Calculated properties

Calculations on a Te-on-As substitution in Al2SbAs [P-4m2] (chemically ordered alloy, growth conditions giving the lowest formation energy, Δμ(Te) = -0.88 eV, Δμ(As) = -1.22 eV with respect to elemental Te and As) with r²SCAN+rVV10 with HSE06 band edges (remark: not checked against measurements) yield an energy of formation for net charge +1 with the electron chemical potential at the VBM of -0.76 eV and a defect formation energy at mid-gap of -0.09 eV.
Calculations on interstitial Pd in cubic scandium oxide [Ia-3] (best-case growth conditions for incorporation, μ_Pd = 0 eV with the elemental standard state as zero) with r²SCAN with HSE06 band edges (remark: a lower state may be missing; an unsure finite-size correction; not checked against measurements) yield an energy of formation for net charge +4 with the electron chemical potential at the VBM of -2.89 eV and an energy of formation for net charge +3 with the electron chemical potential at the VBM of -1.85 eV.
Calculations on a vanadium-on-Al substitution in Al3InAs4 [P-43m] (chemically ordered alloy, growth conditions giving the lowest formation energy, Δμ(V) = -1.33 eV, Δμ(Al) = -1.25 eV with respect to elemental V and Al) with r²SCAN with HSE06 band edges (remark: not checked against measurements) yield an energy of formation for net charge +2 with the electron chemical potential at the VBM of 1.35 eV, an energy of formation for net charge +1 with the electron chemical potential at the VBM of 0.98 eV, an energy of formation for net charge 0 with the electron chemical potential at the VBM of 1.19 eV, an energy of formation for net charge -1 with the electron chemical potential at the VBM of 2.81 eV, an energy of formation for net charge -2 with the electron chemical potential at the VBM of 5.43 eV and a defect formation energy at mid-gap of 1.19 eV.
With r²SCAN with HSE06 band edges, we obtain for interstitial Fe in Al3InP4 [P-43m] (ordered alloy, under the most favorable growth conditions for the defect, Δμ_Fe = -0.14 eV relative to the elemental phase) (remark: a lower state may be missing; an unsure finite-size correction; not checked against measurements) an energy of formation for net charge +3 with the electron chemical potential at the VBM of 0.01 eV.
With HSE06 hybrid DFT, we obtain for a K-on-Ga substitution in Al7GaN8 [Cm] (ordered compound, μ_i set to the pure elements) (remark: not checked against measurements) an energy of formation for net charge -2 with the electron chemical potential at the VBM of 11.96 eV.
With HSE06 hybrid DFT, we obtain for a Nb-on-Al substitution in Al7ScN8 [Cm] (alloy with ordered site occupancy, 2a crystallographic site with 4 adjacent nitrogen atoms, 1.91 Å away on average, μ_i set to the energy per atom of each pure element) (remark: a hybrid suits this metal reservoir poorly; not checked against measurements) an energy of formation for net charge -2 with the electron chemical potential at the VBM of 13.41 eV.
With HSE06 hybrid DFT, we obtain for an As-on-O substitution in cassiterite (tin dioxide) (atoms exchanged with reservoirs of the pure elements) (remark: not checked against measurements) an energy of formation for net charge +3 with the electron chemical potential at the VBM of -0.14 eV.
Calculations on Pt on Ge's site in cristobalite-like GeSe2 [I-42d] (in the growth that favours it most, with chemical potentials relative to the elements of -1.09 eV for Pt and -0.67 eV for Ge) with r²SCAN+rVV10 with HSE06 band edges (remark: an unsure finite-size correction; not checked against measurements) yield an energy of formation for net charge -4 with the electron chemical potential at the VBM of 9.49 eV.
Calculations on interstitial Mn in PZT 50/50 [R3m] (best-case growth conditions for incorporation, μ_Mn = -1.7 eV with the elemental standard state as zero) with r²SCAN with HSE06 band edges (remark: a lower state may be missing; not checked against measurements) yield an energy of formation for net charge +6 with the electron chemical potential at the VBM of -5.75 eV, an energy of formation for net charge +5 with the electron chemical potential at the VBM of -5.99 eV, an energy of formation for net charge +4 with the electron chemical potential at the VBM of -5.78 eV, an energy of formation for net charge +3 with the electron chemical potential at the VBM of -4.99 eV, an energy of formation for net charge +2 with the electron chemical potential at the VBM of -2.47 eV and an energy of formation for net charge +1 with the electron chemical potential at the VBM of 0.71 eV.
With r²SCAN with HSE06 band edges, we obtain for a Ca-on-In substitution in bixbyite indium oxide (24d site, 6 oxygen neighbours, average distance 2.19 Å, growth conditions that minimize the formation energy, with calcium at -5.47 eV and indium at -2.98 eV relative to the pure elements) (remark: not checked against measurements) an energy of formation for net charge +1 with the electron chemical potential at the VBM of 1.13 eV.
With r²SCAN with HSE06 band edges + a polaron self-interaction correction, we obtain for a Na-on-Al substitution in AlGa3P4 [P-43m] (chemically ordered alloy, growth conditions giving the lowest formation energy, Δμ(Na) = -0.71 eV, Δμ(Al) = -1.18 eV with respect to elemental Na and Al) (remark: not checked against measurements) an energy of formation for net charge -1 with the electron chemical potential at the VBM of 3.93 eV.
Calculations on interstitial W in Al3GaP4 [P-43m] (ordered alloy, under the most favorable growth conditions for the defect, Δμ_W = 0 eV relative to the elemental phase) with r²SCAN with HSE06 band edges (remark: a lower state may be missing; not checked against measurements) yield an energy of formation for net charge +2 with the electron chemical potential at the VBM of 2.32 eV, an energy of formation for net charge +1 with the electron chemical potential at the VBM of 2.99 eV, an energy of formation for net charge 0 with the electron chemical potential at the VBM of 4.26 eV and a defect formation energy at mid-gap of 4.14 eV.
Calculations on Sn on Ga's site in GaAlSb2 [P-4m2] (an ordered alloy, in the growth that favours it most, with chemical potentials relative to the elements of -0.01 eV for Sn and -0.41 eV for Ga) with r²SCAN+rVV10 with HSE06 band edges (remark: not checked against measurements) yield an energy of formation for net charge +1 with the electron chemical potential at the VBM of -0.28 eV, an energy of formation for net charge -1 with the electron chemical potential at the VBM of 2.33 eV and a defect formation energy at mid-gap of 0.27 eV.
With HSE06 hybrid DFT, we obtain for interstitial Ag in zinc telluride (atoms exchanged with reservoirs of the pure elements) (remark: a lower state may be missing; the guest may have taken a host atom's site; not checked against measurements) an energy of formation for net charge -1 with the electron chemical potential at the VBM of 4.32 eV.
Calculations on a Ni-on-Nb substitution in ferroelectric lithium niobate (atoms exchanged with reservoirs of the pure elements) with HSE06 hybrid DFT (remark: an unsure finite-size correction; a hybrid suits this metal reservoir poorly; not checked against measurements) yield an energy of formation for net charge -5 with the electron chemical potential at the VBM of 25.25 eV.
With r²SCAN+rVV10 with HSE06 band edges, we obtain for Ba on Zn's site in MgZnSe2 [P-4m2] (an ordered alloy, in the growth that favours it most, with chemical potentials relative to the elements of -3.17 eV for Ba and 0 eV for Zn) (remark: a lower state may be missing; not converged with the cell's size; not checked against measurements) an energy of formation for net charge +2 with the electron chemical potential at the VBM of 1.80 eV.
With r²SCAN+rVV10 with HSE06 band edges, we obtain for interstitial Si in GeAsSe [Pnna] (best-case growth conditions for incorporation, μ_Si = -0.51 eV with the elemental standard state as zero) (remark: a lower state may be missing; not checked against measurements) an energy of formation for net charge -1 with the electron chemical potential at the VBM of 4.23 eV and an energy of formation for net charge -2 with the electron chemical potential at the VBM of 5.87 eV.
Calculations on interstitial Pd in tungstenite (tungsten disulfide) [P6_3/mmc] (best-case growth conditions for incorporation, μ_Pd = -0.04 eV with the elemental standard state as zero) with r²SCAN+rVV10 with HSE06 band edges (remark: a lower state may be missing; the defect may not keep this charge in a larger cell; not checked against measurements) yield an energy of formation for net charge -1 with the electron chemical potential at the VBM of 3.63 eV and an energy of formation for net charge -2 with the electron chemical potential at the VBM of 5.51 eV.
Calculations on interstitial Ni in rhombohedral Bi2Te3 [R-3m] (in the growth that favours it most, with chemical potentials relative to the elements of -0.04 eV for Ni) with r²SCAN+rVV10 with HSE06 band edges (remark: a lower state may be missing; not checked against measurements) yield an energy of formation for net charge +2 with the electron chemical potential at the VBM of 0.30 eV, an energy of formation for net charge +1 with the electron chemical potential at the VBM of 0.51 eV, an energy of formation for net charge 0 with the electron chemical potential at the VBM of 0.96 eV and a defect formation energy at mid-gap of 0.93 eV.
Calculations on interstitial Ar in corundum-type gallium oxide (atoms exchanged with reservoirs of the pure elements) with HSE06 hybrid DFT (remark: a lower state may be missing; the guest may have taken a host atom's site; not checked against measurements) yield an energy of formation for net charge +4 with the electron chemical potential at the VBM of 2.53 eV.
Calculations on Sn on S's site in Ge4Se3S [P-1] (an ordered alloy, with the pure elements as reservoirs) with HSE06 hybrid DFT (remark: a lower state may be missing; not checked against measurements) yield an energy of formation for net charge -1 with the electron chemical potential at the VBM of 3.14 eV and an energy of formation for net charge -2 with the electron chemical potential at the VBM of 3.99 eV.
With r²SCAN+rVV10 with HSE06 band edges, we obtain for a H-on-Sb substitution in Al4Sb3As [P-43m] (chemically ordered alloy, growth conditions giving the lowest formation energy, Δμ(H) = -0.71 eV, Δμ(Sb) = -0.48 eV with respect to elemental H and Sb) (remark: not checked against measurements) an energy of formation for net charge +2 with the electron chemical potential at the VBM of 2.41 eV, an energy of formation for net charge +1 with the electron chemical potential at the VBM of 2.88 eV, an energy of formation for net charge 0 with the electron chemical potential at the VBM of 3.04 eV, an energy of formation for net charge -1 with the electron chemical potential at the VBM of 4.28 eV, an energy of formation for net charge -2 with the electron chemical potential at the VBM of 5.53 eV and a defect formation energy at mid-gap of 3.04 eV.
Calculations on interstitial O in Bi3SbTe6 [R-3m] (ordered alloy, under the most favorable growth conditions for the defect, Δμ_O = -2.2 eV relative to the elemental phase) with r²SCAN+rVV10 with HSE06 band edges (remark: a lower state may be missing; the defect may not keep this charge in a larger cell; not checked against measurements) yield an energy of formation for net charge +1 with the electron chemical potential at the VBM of 1.75 eV, an energy of formation for net charge -3 with the electron chemical potential at the VBM of 3.53 eV and an energy of formation for net charge -4 with the electron chemical potential at the VBM of 4.71 eV.
Calculations on interstitial Mn in rhombohedral bismuth selenide (best-case growth conditions for incorporation, μ_Mn = -1.26 eV with the elemental standard state as zero) with r²SCAN+rVV10 with HSE06 band edges (remark: a lower state may be missing; the defect may not keep this charge in a larger cell; not checked against measurements) yield an energy of formation for net charge +4 with the electron chemical potential at the VBM of -0.12 eV.